compound; space group; functional; remark; result
CsK3Se2S4; Cm; PET-OMAD-S+D3(BJ) (machine-learned potential); -; "Hill shear modulus 13.50 GPa; VRH-averaged elastic modulus E 34.03 GPa; largest normal-mode wavenumber at the simulation cell's Brillouin-zone center 370.0 cm-1; mixing energy relative to CsK3Se6 and CsK3S6 in the Cm structure -7.465 meV/atom; Poisson's ratio (Hill) 0.261; longitudinal sound velocity vl (polycrystalline) 3.506 km/s"
W2Se3Te; P21/m; PET-MAD-S 1.6+D3(BJ) (machine-learned potential); -; "Hill shear modulus 28.08 GPa; VRH-averaged elastic modulus E 68.99 GPa; Poisson's ratio (Hill) 0.229"
In3Ga4AlN8; Pm; GFN1-xTB (tight binding); -; "Hill shear modulus 39.47 GPa; VRH-averaged elastic modulus E 103.2 GPa; Poisson's ratio (Hill) 0.307; HV (empirical estimate) 5.961 GPa"
Ta5WC6; Cmmm; PET-OMAD-S (machine-learned potential); -; "Hill shear modulus 151.7 GPa; VRH-averaged elastic modulus E 392.3 GPa"
Ag4SeTe; Pc; PET-MAD-S 1.6 (machine-learned potential); doubtful; "Hill shear modulus 11.27 GPa; VRH-averaged elastic modulus E 31.79 GPa; Poisson's ratio (Hill) 0.411; longitudinal sound velocity vl (polycrystalline) 3.046 km/s; isotropic aggregate VS 1.184 km/s; Debye temperature (elastic) 142.7 K"
Sr2ZrTiO6; P4/m; MACE-MPA-0+D3(BJ) (machine-learned potential); -; "Hill shear modulus 99.37 GPa; VRH-averaged elastic modulus E 247.9 GPa; largest normal-mode wavenumber at the simulation cell's Brillouin-zone center 774.8 cm-1; Poisson's ratio (Hill) 0.247; longitudinal sound velocity vl (polycrystalline) 7.540 km/s; isotropic aggregate VS 4.369 km/s"
GaAl3As2SbP; Pm; SevenNet-0 (machine-learned potential); -; "Hill shear modulus 27.42 GPa; VRH-averaged elastic modulus E 72.07 GPa; largest normal-mode wavenumber at the simulation cell's Brillouin-zone center 361.6 cm-1; mixing energy relative to GaAl3As2Sb2 and GaAl3As2P2 in the Pm structure 10.78 meV/atom; Poisson's ratio (Hill) 0.314; HV (empirical estimate) 4.141 GPa"
Zr3Te2S; R32; DFT (PBE); doubtful: differences from other cells or methods may come from unequal k-meshes, smearings or other settings; "Hill shear modulus 59.54 GPa; VRH-averaged elastic modulus E 150.0 GPa"
CsYCdN2; P-4m2; r2SCAN meta-GGA; -; "Hill shear modulus 15.66 GPa; VRH-averaged elastic modulus E 41.86 GPa; C11 97.20 GPa; C12 51.21 GPa; C13 11.87 GPa; C33 63.78 GPa"
W4Ge3Si5; Amm2; PET-OMat-S (machine-learned potential); -; "Hill shear modulus 142.9 GPa; VRH-averaged elastic modulus E 344.8 GPa; Poisson's ratio (Hill) 0.207"
V2NbTa2C5; Immm; PET-OMat-S (machine-learned potential); -; "Hill shear modulus 179.2 GPa; VRH-averaged elastic modulus E 446.3 GPa"
MgZnRh4O8; F-43m; DFT (PBE); -; "Hill shear modulus 56.00 GPa; VRH-averaged elastic modulus E 151.6 GPa; largest normal-mode wavenumber at the simulation cell's Brillouin-zone center 583.9 cm-1; mixing energy relative to MgRh2O4 and ZnRh2O4 in the Fd-3m structure -1.674 meV/atom; Poisson's ratio (Hill) 0.353; longitudinal sound velocity vl (polycrystalline) 6.154 km/s"